Simulation summary

HSE06 gives ScFrO2 (#194) an electron effective mass of 0.37 m_e.
PBEsol gives RhZrAs (#216) an electron effective mass of 0.31 m_e.
PBEsol predicts that PbPdCl6 (#166) has an electron effective mass of 0.35 m_e.
r2SCAN+rVV10 gives AlPO3Se (#1) an electron effective mass of 0.45 m_e.
SOGGA predicts that Mg2Ge3S3Se2 (#166) has an electron effective mass of 0.21 m_e.
HSE06 predicts that SrAg2Te2 (P-3m1) has an electron effective mass of 0.14 m_e.
GLLB-SC gives SrPH (#160) an electron effective mass of 0.44 m_e.
r2SCAN predicts that CdZnMg2S4 (#82) has an electron effective mass of 0.24 m_e.
LDA gives In4AlP5 (Imm2) an electron effective mass of 0.09 m_e.
TASK gives Ba2K2AsP (#115) (remark: doubtful) an electron effective mass of 1.43 m_e.
vdW-DF-C09 predicts that Zn2SrP2 (#164) (at a pressure of 12 GPa) (remark: doubtful) has an electron effective mass of 0.34 m_e.
vdW-DF3-opt1 gives Zn2Pb3STe4 (#8) (remark: doubtful) an electron effective mass of 0.35 m_e.